Simulation summary

We ran DD-r²SCANH with spin-orbit coupling on Y₃BiO₇ (Cmcm, No. 63) and found that its calculated energy band gap is 3.9 eV.

When a neutral Nb-site vacancy (VNb) in pyrochlore Hg₂Nb₂O₇ is calculated with r2SCAN meta-GGA, the total magnetic moment change ΔM upon vacancy formation is 1 μ_B.

We ran r2SCAN meta-GGA on CsPd₂Sn (Pmmn, No. 59) and found that its G is 12 GPa and its modulus of elasticity in tension is 32 GPa.

We ran r2SCAN meta-GGA on LaPt₈ (I4/mmm, No. 139) and found that its ΔHf is -0.3 eV/atom.

We ran r2SCAN meta-GGA on the (110) surface of Sc16Al47Si (I4/mmm) and found that its surface energy γ is 1.4 J/m2.

When 1:2 ordered perovskite Ba₃MgTa₂O₉ is calculated with HSE06 hybrid DFT, the calculated energy band gap is 4.9 eV.

When Li₂GeVO₅ (P4/nmm, No. 129) is calculated with r2SCAN meta-GGA (remark: the magnetic order is undecided), the highest magnetic moment on any atom is 0.70 μ_B, the magnetisation μ0M is 0.00 T and the energy advantage of parallel spin alignment over the best alternative arrangement is 0.0 meV per magnetic atom.

When the (001) surface of Ni2Pd (I4/mmm) is calculated with r2SCAN meta-GGA, the surface energy γ is 2.0 J/m2.